Simulation summary

Q: What does LAK on r2SCAN geometries give for an In atom (neighbours O at 2.06, 2.07, 2.21 and 2.45 Å; H at 1.90 Å; nearest metal Zn at 2.80 Å; 1.9 Å from the defect) at an O vacancy holding one H (charge 0; as H on metal; the missing O was bonded to 1 In and 2 Zn; nearest metals Zn at 1.9 Å, In at 2.4 Å, Zn at 2.9 Å, Ga at 3.1 Å and Ga at 3.4 Å) in InGaZnO₄ in a low-density amorphous state at 5.24 g/cm³ (remark: not checked against measurements; a learned potential made the glass; the structure isn't a minimum in HSE06; the isotropic part lacks core polarization; this form is never the stable one in HSE06)?
A: The isotropic hyperfine parameter a for In-115 is 323 MHz, the principal hyperfine parameter Aii of ¹¹⁵In (smallest in magnitude) is 309 MHz, the ¹¹⁵In HFCC (intermediate-magnitude principal component) is 310 MHz and the ¹¹⁵In hyperfine interaction along the principal axis of strongest coupling is 350 MHz.